Computed values

* PuAc6O12 [R-3, #148]: DFT-r2SCAN D_calc 8.62 g/cm^3, formation energy with respect to competing phases -22 meV atom⁻¹, cohesive energy Ec 6.60 eV per atom